Computed values

IrNiAs in P4/nmm, neutral Ir_Ni defect, 24 atoms per supercell
functional: DFT-PBEsol
mean outward relaxation of the nearest neighbours around the defect: 0.056 Å
max. displacement of host atoms: 0.074 Å

α-quartz BeF₂, neutral V_F defect, 27 atoms per supercell
functional: DFT-PBE
mean outward relaxation of the nearest neighbours around the defect: -0.154 Å
max. displacement of host atoms: 0.364 Å

WMoN₂ in Pmm2, neutral V_W defect, 32 atoms per supercell
functional: DFT (LDA)
mean outward relaxation of the nearest neighbours around the defect: 0.063 Å
max. displacement of host atoms: 0.095 Å

YIn₂GaO₆ in R3, neutral V_In defect (site 1 of 2), 40 atoms per supercell
functional: DFT-PBE
mean outward relaxation of the nearest neighbours around the defect: 0.227 Å
max. displacement of host atoms: 0.368 Å

BaAg₂TiS₄ in I222, neutral Ti_Ag defect, 32 atoms per supercell
functional: DFT-r2SCAN
mean outward relaxation of the nearest neighbours around the defect: -0.163 Å
max. displacement of host atoms: 1.042 Å

Y₂TaNbO₈ in C2, neutral V_Y defect (site 2 of 2), 24 atoms per supercell
functional: DFT-r2SCAN
mean outward relaxation of the nearest neighbours around the defect: 0.168 Å
max. displacement of host atoms: 0.311 Å

TiNbRu₄Al₂ in R-3m, neutral Ru_Nb defect, 32 atoms per supercell
functional: DFT-PBE
mean outward relaxation of the nearest neighbours around the defect: -0.027 Å
max. displacement of host atoms: 0.028 Å

AgYO₂ in P6₃/mmc, neutral V_Y defect, 32 atoms per supercell
functional: DFT-PBEsol
mean outward relaxation of the nearest neighbours around the defect: 0.260 Å
max. displacement of host atoms: 0.260 Å